First-principles data

Within hybrid DFT (HSE06), the (11-20) face of Al6CuNiPt2 (P3m1) (slab thickness = 8.3 Å) is found to have a mean density of states in a window of roughly ±0.2 eV centred on EF of 0.287 states/eV per atom.

The (100) surface of Mg2Zn3S5 (Imm2) (5.8 Å film) was studied in rMS-RPBEl, where its electron affinity equals 2.75 eV.

The (11-20) face of InMnCsCl6 (P312) (slab thickness = 9.8 Å) was studied in hybrid DFT (HSE06), where its surface formation energy equals 0.14 J m-2.

A neutral vanadium vacancy defect (Va_V) in Mo6V (R-3m) (28-site supercell, μ_Mo at the Mo-rich limit) was studied in DFT (r2SCAN) (remark: doubtful), where its energy of formation equals 3.37 eV.